Simulation summary

GaI₄In₃Se₄ [P1] / r2SCAN+D3(BJ) / hole effective mass (harmonic mean over directions): 0.609 m0 / highest Γ-point phonon frequency of the simulation cell: 253.9 cm^-1 / ΔH_mix relative to GaSeI (C2/m) and InSeI (C2/m): 3.021 meV per atom
AlBiF₆ [R3̄] / r²SCAN (remark: doubtful) / hole effective mass (harmonic mean over directions): 7.367 m0
AsF₂S₂Sb [Pmn2₁] / optB88-vdW / hole effective mass (harmonic mean over directions): 0.707 m0
In2Ga2TeSeS2 [Cm] / PBEsol+D3(BJ) / hole effective mass (harmonic mean over directions): 0.190 m0 / ΔH_mix relative to Ga₄TeSeS₂ (Cm) and In₄TeSeS₂ (Cm): 7.181 meV per atom
As₂SeTe₂ [R3̄m] / MGGAC (remark: doubtful) / hole effective mass (harmonic mean over directions): 0.262 m0
LiNaNb₂O₄ [P3̄m1], (1+1) SL / r²SCAN / hole effective mass (harmonic mean over directions): 0.666 m0
CdMgO₂ [Pmmn] / mBJ / hole effective mass (harmonic mean over directions): 1.413 m0
KRb3Sr4BiAs3 [I4mm] / optPBE-vdW / hole effective mass (harmonic mean over directions): 0.941 m0 / ΔH_mix relative to KRb₃Sr₄Bi₄ (I4mm) and KRb₃Sr₄As₄ (I4mm): 9.271 meV per atom
BaBr₆Ge₂ [C2/m] / r2SCAN+rVV10 (remark: doubtful) / hole effective mass (harmonic mean over directions): 1.353 m0
Cs₂F₅Rh [P4/mmm] / r²SCAN (remark: doubtful) / hole effective mass (harmonic mean over directions): 8.886 m0
NOSrY [P4/mmm] / GGA-PBEsol / hole effective mass (harmonic mean over directions): 0.247 m0 / VRH shear modulus G: 90.11 GPa / isotropic Young's modulus in the Voigt–Reuss–Hill (VRH) scheme: 219.2 GPa / C11: 267.9 GPa / C12: 86.09 GPa
BiCs₂S₃SeY [Pm] / DFT-LDA / hole effective mass (harmonic mean over directions): 0.477 m0
BrIMg₄N₂ [R3̄m] / DFT-LDA / hole effective mass (harmonic mean over directions): 0.328 m0
BaSWO6 [P3] / r²SCAN (remark: doubtful) / hole effective mass (harmonic mean over directions): 2.194 m0
Cd₅Mg₂Te₇ [R3m] / vdW-DF-cx / hole effective mass (harmonic mean over directions): 0.245 m0
Pb₄S₄SeZn [R3m] / r²SCAN / hole effective mass (harmonic mean over directions): 0.457 m0